{"compound": "ordered Sn0.75Ge0.25O2", "space_group": "Immm", "method": "GGA-PBE", "mixing energy relative to SnO2 and GeO2 in the P42/mnm structure [meV/atom]": 29.18}
{"compound": "ordered Sn0.25Ge0.75O2", "space_group": "Immm", "method": "rigid-ion Morse (force field)", "mixing energy relative to SnO2 and GeO2 in the P42/mnm structure [meV/atom]": 32.85}